{"formula": "hydroxylated h-La2O3(0001) (10.0 OH nm⁻²)", "case": "band of the bend of OH bonded to two La (mixed with the bend of OH bonded to three La; one mode per cell) at the reacting site after the step O-H* + MoO2Cl2 → O-MoO2Cl* + HCl, 1.2 nm² surface cell", "xc": "DFT (PBEsol)", "remark": "not checked against measurements; one of several forms of this termination; the product may have lower forms; less sure, as it couples to atoms that were held; rough, from few k-points", "absolute IR intensity A per cell (E ∥ surface, both directions summed) [km/mol]": 15}
{"formula": "3C-SiC (F-43m) with S on 3.12% of the C sites (1.5×10²¹ cm⁻³)", "case": "periodic array of neutral dopants, at the undoped r2SCAN lattice, no spin-orbit coupling", "xc": "TASK on r2SCAN geometries", "remark": "not checked against measurements", "number of delocalised electrons contributed per dopant": 2}
{"formula": "zinc-blende InP", "sg": "F-43m", "case": "Sn on In's site next to interstitial H, in its lowest form at each charge", "xc": "hybrid DFT (HSE06)", "remark": "the pair may not be bound", "relaxation volume for q = +2, E_F at the VBM [Å^3]": 17.0, "relaxation volume in charge state +2 with the Fermi level at the conduction band minimum [Å^3]": 45.4, "(dE_f/dε_∥)_min over orientations, (001) biaxial strain, tension positive, q = +2, E_F = E_VBM [meV/%]": -82, "(dE_f/dε_∥)_max over orientations, (001) biaxial strain, tension positive, q = +2, E_F = E_VBM [meV/%]": -62, "strain sensitivity of the defect formation energy under [110] uniaxial tensile stress, signed minimum over orientations (q = +2, Fermi level at VBM) [meV/%]": -57, "max ∂E_form/∂ε for [110] uniaxial stress, tension positive, maximum taken over orientations, charge state q = +2, ε_F = VBM [meV/%]": -22}
{"formula": "beta-gallia", "case": "point defect Mo_Ga, charge +1, spin 1, on the Ga site with 6 O at a mean 2.00 Å, about C1 symmetry, nucleus: Ga with 4 O at 1.82 to 1.87 Å, 3.4 Å from the atom with the most spin", "xc": "hybrid DFT (HSE06)", "remark": "the isotropic part lacks core polarization", "gallium-69 hyperfine parameter along the principal axis of weakest coupling [MHz]": 23.7, "intermediate-magnitude principal value of the ⁶⁹Ga hyperfine tensor [MHz]": 23.9, "⁶⁹Ga principal hyperfine coupling constant (largest in magnitude) [MHz]": 28.6}
{"formula": "an O vacancy holding one H in amorphous In-Y oxide (In:Y = 5:1)", "xc": "HISS", "remark": "a learned potential made the glass; not checked against measurements; in r2SCAN it would probably ionise first at some sites", "site-to-site standard deviation of the minimum single-hop barrier from metal-bound H to a hydroxyl, q = +1 [eV]": 0.36, "standard deviation over sites of the lowest single-hop migration barrier for H moving between metal atoms, charge state +1 [eV]": 0.77}
{"formula": "the reactant complex of the gas-phase ligand exchange Ir(acac)3 + AlH3 → IrH(acac)2 + AlH2(acac)", "case": "singlet; acac: acetylacetonate", "xc": "ωB97X-D3(BJ)", "Al-O internuclear distance for the bond formed in going from reactants to products [Å]": 1.99, "Mayer bond order for the aluminum–oxygen bond established in the course of the reaction": 0.44}
{"formula": "wurtzite gallium mononitride", "case": "B_Ga-Li_Ga pair, N↑ − N↓ equivalent to 1 μB at q = -1 and 0 μB at q = -2", "xc": "DD-r2SCAN + one-dimensional multiphonon theory with HSE06 coupling", "remark": "from an extrapolated curve; other routes probably dominate; such values missed their lab check badly, and real capture can be far faster", "direct multiphonon hole capture cross-section at 300 K, charge state -2 [cm²]": 6.7e-16}
{"formula": "gas-phase reaction TaH3F2 + H2 → TaH4F + HF", "xc": "collision-limit rate theory on CCSD(T)//ωB97X-D3(BJ)", "remark": "the same calculation in ωB97M-V missed its lab check on rates; no saddle was found, and the real rate may be far lower", "base-10 logarithm of an upper limit to the limiting high-pressure rate constant k_∞ in cm³ molecule⁻¹ s⁻¹ at 100 °C": -38.7, "base-10 logarithm of an upper limit to the limiting high-pressure rate constant k_∞ in cm³ molecule⁻¹ s⁻¹ at 200 °C": -32.0, "base-10 logarithm of an upper limit to the limiting high-pressure rate constant k_∞ in cm³ molecule⁻¹ s⁻¹ at 300 °C": -27.7, "base-10 logarithm of an upper limit to the limiting high-pressure rate constant k_∞ in cm³ molecule⁻¹ s⁻¹ at 400 °C": -24.6}
{"formula": "Zn(hfac)* to Zn* + hfac* on copper(111)", "case": "hfac: hexafluoroacetylacetonate", "xc": "RPBE//rev-vdW-DF2", "remark": "this method puts whole depositions too far uphill", "reaction energy for separately adsorbed reactants and products [eV]": 1.65}
{"formula": "a-In–Ga–Zn–O with cation ratio In:Ga:Zn = 1:2:1", "case": "O atom (bonded to 1 Ga and 3 Zn at 1.90 to 2.06 Å), non-defective cell, melt-quench realization 7", "xc": "HSE06 on r2SCAN geometries", "remark": "such values missed their lab check; a learned potential made the glass", "nuclear quadrupole coupling constant C_Q of ¹⁷O [MHz]": 2.34}
{"formula": "a-In–Ga–Zn–O with cation ratio In:Ga:Zn = 2:3:1", "case": "O atom (bonded to 3 In and 1 Zn at 1.94 to 2.26 Å), non-defective cell, melt-quench realization 3", "xc": "HSE06 on r2SCAN geometries", "remark": "such values missed their lab check; a learned potential made the glass", "nuclear quadrupole coupling constant C_Q of ¹⁷O [MHz]": -0.93}
{"formula": "N2O adsorbate on Rh(111) precovered with ethylcyclopentadienyl at an areal density of 1.9 nm⁻²", "case": "supercell area of 1.57 nm²", "xc": "optB88-vdW//rev-vdW-DF2", "remark": "the same calculation in rev-vdW-DF2 missed its lab check on clean surfaces", "E_ads (negative if bound) [eV]": -0.94}